Simulation summary

With LDA (VWN), we obtain for the (010) surface of TiAl2 [Cmmm] (12.2 Å film) an average DOS within approximately ±0.2 eV of the Fermi level of 0.489 states/eV per atom.
With SevenNet-0+D3(BJ) (machine-learned potential), we obtain for the Ga(Al) defect (site 2 of 3) in triclinic sodium aluminum oxide Na₇Al₃O₈ [#2] (substituted fraction x = 1/6) an energy of substitution of 2.8 eV.
With PET-OMAD-S (machine-learned potential), we obtain for the neutral Nb(W) defect in hexagonal WNbS₂Se₂ [#187] (24-atom cell, μ_i = μ_i(pure element)) (remark: doubtful: it includes the strain energy of another functional's geometry) a formation energy of -1.2 eV.
With DFT (PBE), we obtain for orthorhombic Hf₂ZrTi₃C₂N₄ [#38] a ΔE_mix vs. I4mm HfZr₂CN₂ and I4mm HfTi₂CN₂ of 35.88 meV/atom.